First-principles data

RPBE ΔSCF on r2SCAN+rVV10 geometries run on half-monolayer (2×1) phase of O in triply coordinated sites on Mo(110), Cl atom (bonded to Al, and to 2 Mo of the surface) of intact adsorbed AlMe2Cl, adsorbed at an areal density of 0.89/nm² (remark: its lab check passed, but had no case like this; at best metastable, as a reacted form is lower) finished: core-level Cl 2p3/2 binding energy (from the Fermi level, calibrated to one measured line) = 199.19 eV
DFT (r2SCAN) run on interstitial O in amorphous InGaZnO4 (cooled at 270 K/ps), at a site where it rests at charge 0 as a peroxide ion, with O bonded to Zn at 2.02 Å, Ga at 2.06 Å, and O bonded to Ga at 1.98 Å, Zn at 2.03 Å (remark: a learned potential made the glass; not checked against measurements, and a related check on crystals missed; a single hole may be bound too weakly; one site in one model; includes a lasting rearrangement of the glass) finished: transition level below conduction band (0/-1) = 1.05 eV, transition level below conduction band (-1/-2) = 0.96 eV, transition level above valence band (0/-1) = 0.45 eV, transition level above valence band (-1/-2) = 0.54 eV
ωB97M(2)//PBE0-D3(BJ) run on gas-phase reaction Bi(tBu)3 → Bi(tBu)2 + tBu (remark: not checked against measurements) finished: bond dissociation enthalpy at 298 K = 177.3 kJ/mol
r2SCAN ΔSCF on r2SCAN+rVV10 geometries run on H–Si(100)(2×1) with one Si–H bond per dimer atom, C atom (in C3H8N; bonded to 2 H, N and C) of the adsorbed product of the step Si-H* + Hf(NEtMe)4 → Si-NEtMe* + HfH(NEtMe)3, adsorbed at an areal density of 0.85/nm² (remark: not checked against measurements; the product may have lower forms) finished: core-level C 1s binding-energy shift (relative to C bonded to 2 H, N and C in gaseous Hf(NEtMe)4) = -0.68 eV, initial-state part of the C 1s shift (relative to C bonded to 2 H, N and C in gaseous Hf(NEtMe)4) = 0.73 eV, final-state (screening) part of the C 1s shift (relative to C bonded to 2 H, N and C in gaseous Hf(NEtMe)4) = -1.41 eV
HSE06 on r2SCAN geometries run on amorphous multicomponent oxide with In, Ga and Zn cations in a mole ratio of 1:3:2, Zn atom (with a share of the trapped electrons; neighbours O at 1.93, 2.00 and 2.07 Å; nearest metal Ga at 2.33 Å; 2.52 Å from the defect) at interstitial H (charge -1; as a hydroxyl; nearest metals Ga at 2.5 Å, Zn at 2.5 Å, Ga at 2.6 Å, In at 3.0 Å and Zn at 3.4 Å) (remark: such values missed their lab check; a learned potential made the glass; metals trap two of the electrons, and in HSE06 such forms are almost never as stable as charge +1) finished: quadrupole coupling C_Q of ⁶⁷Zn = -19.4 MHz, field-gradient asymmetry η = 0.76
r2SCAN+rVV10 with HSE06 band edges run on zinc-blende InAs, Cd incorporated on the In sublattice, at the chemical-potential limit giving the lowest formation energy, Δμ(Cd) = -0.19 eV, Δμ(In) = -0.62 eV (elemental references) (remark: not checked against measurements) finished: formation energy with Fermi level at valence band top (charge -1) = 0.75 eV, formation energy with Fermi level in mid gap = 0.54 eV
ωB97M-V//ωB97X-D3(BJ) run on gas-phase dissociative electron attachment e⁻ + PH2Me → PHMe + H⁻ (remark: not checked against measurements) finished: thermochemical threshold energy at 0 K = 2.68 eV
RPBE on r2SCAN geometries run on Al_W in a-Ru₄₆W₂₈N₂₆, arithmetic mean over sites (remark: not checked against measurements; a learned potential made the glass; only 2 sites gave a value) finished: substitution energy (against bulk Al and bulk W) = -0.44 eV
DFT (r2SCAN) run on Ge (Fd-3m, No. 227), Ge-site Ni impurity at the 90-degree Shockley partial dislocation, Burgers vector 1/6⟨112⟩, line along ⟨110⟩, glide plane (111), core structure: glide set, with the double-period reconstruction, one defect per 16.1 Å of line (remark: this method missed its lab check in Si) finished: binding energy to the dislocation (positive if they attract, Fermi level at mid-gap, charge -2 at the core and -1 in the bulk) = 0.87 eV, binding energy to the dislocation (positive if they attract, charge -1) = 0.85 eV, binding energy to the dislocation (positive if they attract, charge -2) = 1.08 eV
ωB97M-V//ωB97X-D3(BJ) run on gaseous InMe2(SiH3), name: dimethyl(silyl)indium finished: In 5p share of the extra electron's orbital in the relaxed anion = 55 %, In 5s share of the extra electron's orbital in the relaxed anion = 17 %, H 1s share of the extra electron's orbital in the relaxed anion = 8 %, C 2p share of the extra electron's orbital in the relaxed anion = 5 %, share of the extra electron's orbital in the relaxed anion that lies outside the free atoms' occupied shells = 9 %, root-mean-square radius of the extra electron's orbital in the relaxed anion = 2.3 Å
rev-vdW-DF2 run on CO₂_ad on the Si termination of tetragonal MoSi₂(112) already bearing O adatoms at an areal density of 12.1 nm⁻², 1.24 nm² surface supercell (remark: this method missed its lab check on clean surfaces; the surface itself rearranges; the layer has a lower arrangement that the search missed; may include a further rebuilding of the surface) finished: adsorption energy (negative if bound) = -0.31 eV
optB88-vdW//r2SCAN+rVV10 run on amorphous SiO₂ with 4.1 OH/nm², reaction O-H* + MoOF4 → O-MoOF3* + HF at a full inhibitor layer of (dimethylamino)trimethylsilane (bound by SiMe3(NMe2) + H* → SiC3H9* + C2H7N; 2.8 per nm²), 1.45 nm² surface unit cell (remark: not checked against measurements; one patch of a glass that a learned potential made; the slab has a lower form) finished: reaction energy (from the separated reactants to the adsorbed products) = 0.17 eV, reaction energy (from the separated reactants to the separated products) = 0.16 eV